First-principles data

Q: What does r²SCAN on r²SCAN+rVV10 geometries give for intact adsorbed 3-hexyne on silylated SiO₂ (α-cristobalite, (101) face) with 2.4 –OSi(CH₃)₃ and 2.4 residual OH per nm² (adsorbate coverage of 0.61 per nm²) (remark: one of several forms of this termination; at best metastable, as a reacted form is lower)?
A: The E_vac(with adsorbate) − E_vac(without adsorbate) is -0.12 eV.

Task: estimate the r²SCAN on r²SCAN+rVV10 geometries result for intact adsorbed MoF6 on hydroxylated monoclinic HfO2(-111), with 2.3 terminal OH, 2.3 bridging OH and 2.3 H2O per nm² (coverage 0.76 per nm²) (remark: a bond of the surface opens).
Answer: E_vac(with adsorbate) − E_vac(without adsorbate) 0.64 eV

Q: What does r²SCAN on r²SCAN+rVV10 geometries give for reacted O3 (split into OH (with H from the slab, on Si), O (on Si) and O (on N)) on β-Si3N4(0001) with 6.0 Si-H and 6.0 NH per nm² (coverage 0.67 per nm²) (remark: other products may be lower)?
A: The E_vac(with adsorbate) − E_vac(without adsorbate) is 0.66 eV.